{"formula": "Fm-3m MgSe(100) on Pmc21 ScAlN2(010) [wurtzite (10-10)]", "xc": "r2SCAN+rVV10 with HSE06 band edges", "VBO (film − the substrate) [eV]": -0.10, "CBO (film − the substrate) [eV]": -1.78}
{"formula": "Pnnm CaCl2(110) on R-3m KSmS2(10-14)", "xc": "r2SCAN+rVV10 with HSE06 band edges", "remark": "4f levels left out", "VBO (film − the substrate) [eV]": -2.09, "CBO (film − the substrate) [eV]": 1.86}
{"formula": "CaHBr(001) (P4/nmm) grown on AgInTe2(110) (I-42d)", "xc": "r2SCAN+rVV10 with HSE06 band edges", "VBO (film − the substrate) [eV]": -2.19, "CBO (film − the substrate) [eV]": 2.17}
{"formula": "P-1 In4Sn3O12(01-1) on Fm-3m ZrO2(111)", "xc": "r2SCAN+rVV10 with HSE06 band edges", "VBO (film − the substrate) [eV]": -0.36, "CBO (film − the substrate) [eV]": -2.57}
{"formula": "I4/mmm Ca4Bi2O(001) on Pnma Rb2ZnCl4(001)", "xc": "r2SCAN+rVV10 with HSE06 band edges", "VBO (film − the substrate) [eV]": 5.11, "CBO (film − the substrate) [eV]": 0.07}
{"formula": "Si3N4(10-10) (P31c) grown on LaAsTe(001) (Pnma)", "xc": "r2SCAN+rVV10 with HSE06 band edges", "VBO (film − the substrate) [eV]": -2.38, "CBO (film − the substrate) [eV]": 3.31}
{"formula": "HfO2(110) (Fm-3m) grown on Ga2O3(01-12) (R-3c)", "xc": "r2SCAN+rVV10 with HSE06 band edges", "VBO (film − the substrate) [eV]": 0.67, "CBO (film − the substrate) [eV]": 1.47, "measured": "the interface of HfO2 with Ga2O3: valence band offset 0.5 eV (HfO2's edge is the higher, single crystal, HfO2 by ALD, XPS Kraut method); the interface of HfO2 with Ga2O3 (β): conduction band offset 1.3 eV (HfO2's edge is the higher, 298 K, 40 nm HfO2 film on Ga2O3, assuming HfO2 tunnelling mass 0.11, Fowler-Nordheim tunnelling)"}
{"formula": "GeO2(110) (P4_2/mnm) grown on ScPdSb(110) (F-43m)", "xc": "r2SCAN+rVV10 with HSE06 band edges", "VBO (film − the substrate) [eV]": -3.48, "CBO (film − the substrate) [eV]": -0.13}
{"formula": "Sr4P2O(001) (I4/mmm) grown on HfSe3(001) (P2_1/m)", "xc": "r2SCAN+rVV10 with HSE06 band edges", "VBO (film − the substrate) [eV]": 0.17, "CBO (film − the substrate) [eV]": 1.24}
{"formula": "BN(100) (F-43m) grown on Li3TaO4(001) (C2/c)", "xc": "r2SCAN+rVV10 with HSE06 band edges", "VBO (film − the substrate) [eV]": 2.40, "CBO (film − the substrate) [eV]": 2.03}
{"formula": "Ag2BaGeS4(001) (I-42m) grown on Ca2Sn(100) (Pnma)", "xc": "r2SCAN+rVV10 with HSE06 band edges", "VBO (film − the substrate) [eV]": -1.78, "CBO (film − the substrate) [eV]": -0.53}
{"formula": "Ba3TiS5(001) (I4/mcm) grown on Si(100) (Fd-3m)", "xc": "r2SCAN+rVV10 with HSE06 band edges", "VBO (film − the substrate) [eV]": -0.38, "CBO (film − the substrate) [eV]": 0.71}
{"formula": "Fm-3m HgF2(111) on P63/mmc InGaO3(0001)", "xc": "r2SCAN+rVV10 with HSE06 band edges", "VBO (film − the substrate) [eV]": -1.14, "CBO (film − the substrate) [eV]": -1.95}
{"formula": "Sc2Te3(001) (Fddd) grown on Rb2TeCl6(110) (Fm-3m)", "xc": "r2SCAN+rVV10 with HSE06 band edges", "VBO (film − the substrate) [eV]": 3.05, "CBO (film − the substrate) [eV]": 0.30}
{"formula": "LiO(10-10) (P6_3/mmc) grown on Mg2Si(111) (Fm-3m)", "xc": "r2SCAN+rVV10 with HSE06 band edges", "VBO (film − the substrate) [eV]": -1.32, "CBO (film − the substrate) [eV]": 2.50}
{"formula": "CuGaSe2(110) (I-42d) grown on CuInS2(110) (I-42d)", "xc": "r2SCAN+rVV10 with HSE06 band edges", "VBO (film − the substrate) [eV]": 0.25}